Calculated properties

crystal & symmetry & theory & result \\
\hline
hexagonal Ba₃Sr₃In₂Ga & P-62m & r²SCAN & magnetisation 0.061 T; spin polarisation at Fermi level -53 % \\
C12H10CuN4O4 & P21/c & r2SCAN+rVV10 & magnetisation 0.039 T \\
Y12Co6Al & Im-3 & r²SCAN & magnetisation 0.029 T; spin polarisation at Fermi level -39 % \\
eta-carbide Mo₆Co₆C & - & r²SCAN & magnetisation 0.69 T; spin polarisation at Fermi level -42 % \\
ScNi2Pd & P4/mmm & r²SCAN & magnetisation 0.12 T; spin polarisation at Fermi level -74 % \\
orthorhombic Ti₆WCo₅ & Cmmm & r²SCAN & magnetisation 0.22 T; spin polarisation at Fermi level 61 % \\
monoclinic Ba₂PtPuO₆ & C2/m & r2SCAN+U & magnetisation 0.14 T; spin polarisation at Fermi level 100 % \\
ZrFeAl & Amm2 & r²SCAN & magnetisation 0.12 T; spin polarisation at Fermi level 21 % \\
Ni2Pt & Pnma & r²SCAN & magnetisation 0.65 T; spin polarisation at Fermi level -79 % \\
tetragonal ZrTi₂In₄ & I4/mmm & r²SCAN & magnetisation 0.11 T; spin polarisation at Fermi level -20 % \\
La2PuO6 & Immm & r2SCAN+U & magnetisation 0.18 T \\
LiSrPuCl6 & P-31c & r2SCAN+rVV10 & magnetisation 0.24 T \\
rhombohedral Sc₄NiRu₂Sn & R-3m & r²SCAN & magnetisation 0.060 T; spin polarisation at Fermi level 30 % \\
orthorhombic HfFeAl & Imma & r²SCAN & magnetisation 0.35 T; spin polarisation at Fermi level 11 % \\
triclinic MgMn₂GaO₆ & P1 & r2SCAN+U & magnetisation 0.83 T \\
tetragonal FePd₂Cu & I4/mmm & r²SCAN & magnetisation 0.86 T; spin polarisation at Fermi level -46 % \\
cubic InVF₆ & Fm-3m & r2SCAN+U & magnetisation 0.18 T \\
trigonal CsYPuBr₆ & P-31c & r2SCAN+U & magnetisation 0.18 T \\
rhombohedral Ag₇CrF₁₂ & R-3 & r2SCAN+U & magnetisation 0.040 T; spin polarisation at Fermi level 100 % \\
orthorhombic Na₂SrInF₈ & Pmmm & r²SCAN & magnetisation 0.072 T; spin polarisation at Fermi level -100 % \\
triclinic NaPdH₂F₈ & P-1 & r2SCAN+rVV10 & magnetisation 0.083 T \\
monoclinic Co₂Ni₂Pt₃ & C2/m & r²SCAN & magnetisation 0.86 T; spin polarisation at Fermi level -62 % \\
hexagonal Eu₃MnAlS₇ & P6₃ & r²SCAN & magnetisation 0.99 T; spin polarisation at Fermi level 100 % \\
rhombohedral Zr₂VFe₃ & R-3m & r²SCAN & magnetisation 0.49 T; spin polarisation at Fermi level 22 % \\